Within r²SCAN, palladium-site copper (site 2 of 3) in AuLa2Pd4Sb3 (space group C222, No. 21) (1 out of 12) is found to have an average DOS within approximately ±0.4 eV of the Fermi level of 0.398 states/eV per atom.